r2SCAN+rVV10 run on parallel bilayer of SnSe2 on HfSe2 in AbC CaB stacking, sites lettered from the bottom, anions in capitals, strained to a common lattice (remark: not checked against measurements) finished: total energy relative to the AbC AbC-stacked bilayer = 79.40 meV per unit cell, distance from the top atomic plane of the lower layer to the bottom atomic plane of the upper layer = 3.784 Å, electrostatic potential difference (vacuum above minus vacuum below) = 71.6 mV
optB86b-vdW run on 0°-aligned SnSe2-on-ZrSe2 heterobilayer with AbC-BcA stacking order, sites lettered from the bottom, anions in capitals, strained to a common lattice (remark: not checked against measurements; sensitive to the choice of valence shells) finished: total energy relative to the AbC AbC-stacked bilayer = 23.04 meV per unit cell, distance from the top atomic plane of the lower layer to the bottom atomic plane of the upper layer = 3.095 Å
optB86b-vdW run on a parallel bilayer of HfSe2 midway between AbC AbC and AbC BcA stacking, sites lettered from the bottom, anions in capitals (remark: not checked against measurements; sensitive to the choice of valence shells) finished: total energy relative to the AbC AbC-stacked bilayer = 30.75 meV per unit cell, distance from the top atomic plane of the lower layer to the bottom atomic plane of the upper layer = 3.204 Å
rev-vdW-DF2 run on parallel bilayer of SnS2 on ZrS2 midway between AbC AbC and AbC BcA stacking, sites lettered from the bottom, anions in capitals, strained to a common lattice (remark: not checked against measurements; sensitive to the choice of valence shells) finished: total energy relative to the AbC AbC-stacked bilayer = 23.96 meV per unit cell, distance from the top atomic plane of the lower layer to the bottom atomic plane of the upper layer = 3.066 Å
r2SCAN+rVV10 run on parallel bilayer of PtS2 on HfS2 with its upper layer shifted 1/6 of the cell's long diagonal from AbC CaB stacking, sites lettered from the bottom, anions in capitals, strained to a common lattice, AbC AbC is at 1/3 (remark: not checked against measurements) finished: total energy relative to the AbC AbC-stacked bilayer = 57.04 meV per unit cell, distance from the top atomic plane of the lower layer to the bottom atomic plane of the upper layer = 3.364 Å, electrostatic potential difference (vacuum above minus vacuum below) = 27.9 mV